First-principles data

1. a free-standing (110) film of 6 cation layers cut from tetragonal (P42/nmc) HfO2, indexed on a 3.6 × 3.6 × 5.2 Å cell, with 1 × (3 O replaced by 2 N) on each face per 26 Å² cell: one-shot HSE06 on r2SCAN+rVV10 orbitals and geometries (remark: not checked against measurements) relative energy of the parent bulk polymorph, referenced to bulk monoclinic P21/c 155.5 meV per cation
2. freestanding (001)-oriented ZrO₂ thin film 8 cation layers thick, cut from the ferroelectric orthorhombic Pca2_1 phase, bare slab, polar direction along c, face labels follow the polarization of the bulk-truncated structure: LDA on r2SCAN+rVV10 geometries (remark: not checked against measurements) relative energy of the parent bulk polymorph, referenced to bulk monoclinic P21/c 40.1 meV per cation
3. freestanding (111)-oriented Hf₀.₅Zr₀.₅O₂ thin film 5 cation layers thick, cut from the ferroelectric orthorhombic Pca2_1 phase, polar axis along c, alternating Hf and Zr planes, 1 NH₃ adsorbed per 45 Å² surface cell on each side: LDA on r2SCAN+rVV10 geometries (remark: not checked against measurements) relative energy of the parent bulk polymorph, referenced to bulk monoclinic P21/c 43.3 meV per cation